Computed values

otherwise clean Si(001)-2×1, band of the Si-H stretch of SiH bonded to Ge and two Si (one mode per cell) at the reacting site before the step H* + Cl* → HCl(g) (at the two atoms of one dimer (Si-H and Ge-Cl)), 2.4 nm² cell by DFT-PBEsol -> harmonic vibrational frequency 2113 1/cm
Ge(100)-(2×1), with one OH and one H on each dimer, and every OH on the same side of the row, band of the Si-O stretch of O bonded to Ge and Si (mixed with the Ge-O stretch of O bonded to Ge and Si; one mode per cell) at the reacting site after the step O-H* + SiMe3(NMe2) → O-SiMe3* + HNMe2, 1.3 nm² cell by rev-vdW-DF2 (remark: the product may have lower forms) -> harmonic vibrational frequency 854 1/cm
4H-SiC(0001), with one OH on each top Si atom, band of the antisymmetric deformation of CH3 bonded to Si (6 modes per cell) at the reacting site after the step O-H* + SiMe3(NMe2) → O-SiMe3* + HNMe2, 1.0 nm² cell by rev-vdW-DF2 (remark: an idealized termination; the product may have lower forms) -> mean harmonic wavenumber weighted by IR intensity 1419 1/cm
quartz (SiO2) in P3221, F_O-C_Si pair, charge +1, C1 symmetry, local vibrational mode: the 2nd highest of 4 by PBEsol at r²SCAN's lattice (remark: its lab check passed, but had no case like this) -> harmonic frequency 1492 1/cm
bare AlN(10-10), band of the umbrella of CH3 bonded to Si (mixed with the umbrella of CH3 bonded to Al and Si; 2 modes per cell) at the reacting site after the step SiMe3(NMe2) → SiMe3* + NMe2*, 0.9 nm² cell by rev-vdW-DF2 (remark: the product may have lower forms) -> mean harmonic wavenumber weighted by IR intensity 1233 1/cm
fluorinated α-Al2O3(1-102), with 8.2 terminal F and 8.2 bridging F per nm², band of the Al-F stretch of F bonded to Al (the lower in wavenumber of 2 such; 9 modes per cell), simulation cell of 1.2 nm² by rev-vdW-DF2 (remark: such values missed their lab check in r2SCAN+rVV10) -> mean harmonic wavenumber weighted by IR intensity 852 1/cm
beta-Si3N4 in P63/m, V_N-Mg_Si pair, charge -1, Cs symmetry, local vibrational mode: the 2nd highest of 2, mostly of atoms other than the defect's Mg by RPBE at r²SCAN's lattice (remark: may lie within the host's longitudinal optical band) -> harmonic frequency 1172 1/cm
monoclinic HfO2, H_i-Nb_Hf pair, charge 0, C1 symmetry, local vibrational mode: the 2nd highest of 3 by PBEsol at r²SCAN's lattice -> harmonic frequency 1183 1/cm